DFT results

r2SCAN + spin-orbit coupling run on Hg2CdZnS4 (I-42m) (remark: The undoped crystal's own electrons and holes change the coefficient by 10 μV/K or more up to 10¹⁸ per cm³ at 900 K, and the second set's often at heavier doping and lower temperature too. Those values hang on the gap, and on giving electrons and holes the same relaxation time. r2SCAN usually makes a gap too narrow. HSE06 gives these bands a gap of 1.38 eV) finished: intrinsic Seebeck coefficient at 600 K with DOS scattering = -599 μV/K, intrinsic Seebeck coefficient at 900 K with DOS scattering = -385 μV/K